{"compound": "Ca4Sn2TeSe5", "space_group": "C2/m", "method": "PBEsol", "remark": "doubtful: it relaxed to a cell whose proportions differ from the given one's by over 8%", "longitudinal speed of sound in a polycrystal [km/s]": 4.348, "transverse speed of sound in a polycrystal [km/s]": 2.498, "elastic Debye temperature [K]": 275.6}
{"compound": "Co2Sn2Ge", "space_group": "P-3m1", "method": "SevenNet-0 (machine-learned potential)", "remark": "doubtful: it relaxed to a cell whose proportions differ from the given one's by over 8%", "volume [Å³ per atom]": 17.0}
{"compound": "CuMnAs", "space_group": "P4/nmm", "system": "under biaxial strain of -3% in the (001) plane", "method": "CHGNet 0.3.0 (machine-learned potential)", "remark": "not the ground state", "volume [Å³ per atom]": 13.8}
{"compound": "HfRuSn", "space_group": "F-43m", "method": "vdW-DF3-opt1", "density of states within about 0.2 eV of the Fermi level [states/eV per atom]": 1.448, "mean Fermi velocity [10⁵ m/s]": 2.877}
{"compound": "MgRuIrAl", "space_group": "F-43m", "method": "HSE06", "bulk modulus [GPa]": 193}
{"compound": "Zr3TiSe2Te6", "space_group": "P2/m", "system": "+2% biaxial strain in the (001) plane", "method": "r2SCAN+D3(BJ)", "volume [Å³ per atom]": 29.8}
{"compound": "MoP (molybdenum phosphide)", "space_group": "Pnma", "method": "PBEsol", "lowest optical phonon at the zone centre (negative if imaginary) [cm⁻¹]": 162.4}
{"compound": "TaVCN", "space_group": "P63mc", "method": "PBEsol+DMFT", "largest lasting moment of a d shell in the paramagnet [μB]": 0.240, "largest instantaneous moment of a d shell [μB]": 1.776, "mass enhancement of the quasiparticles": 1.262}
{"compound": "GaAl2BAs4", "space_group": "Pmm2", "method": "PBEsol", "remark": "doubtful", "static dielectric constant": 13.4}
{"compound": "K2GeCl6", "space_group": "I4/m", "method": "r2SCAN", "mean electron effective mass [electron masses]": 0.55}
{"compound": "Na2YAgI2Br4", "space_group": "P1", "method": "SOGGA", "theoretical band gap [eV]": 2.98}
{"compound": "Fe3Zn", "space_group": "P4/mmm", "method": "MACE-MPA-0 (machine-learned potential)", "formation energy [eV per atom]": 0.07}
{"compound": "Sr2AgCd", "space_group": "Amm2", "method": "HSE06", "density of states within about 0.2 eV of the Fermi level [states/eV per atom]": 0.631, "mean Fermi velocity [10⁵ m/s]": 5.137, "shear modulus (Hill average) [GPa]": 9.57, "Young's modulus (Hill average) [GPa]": 25.35, "Poisson's ratio (Hill average)": 0.325, "longitudinal speed of sound in a polycrystal [km/s]": 2.797}
{"compound": "TaNiGa", "space_group": "F-43m", "system": "under biaxial strain of +2% in the (001) plane", "method": "optB88-vdW", "lowest optical phonon at the zone centre (negative if imaginary) [cm⁻¹]": 176.5}
{"compound": "Ca2ZrSnN4", "space_group": "P2/m", "method": "HSE12s", "remark": "without LO-TO splitting", "highest zone-center phonon frequency [cm⁻¹]": 651}
{"compound": "Mg2AsSbO6", "space_group": "R-3", "method": "r2SCAN+D3(BJ)", "lowest optical phonon at the zone centre (negative if imaginary) [cm⁻¹]": -157.2, "mean electronic relative permittivity": 4.771, "long-wavelength refractive index (mean over directions)": 2.184, "birefringence (extraordinary less ordinary index)": 0.184}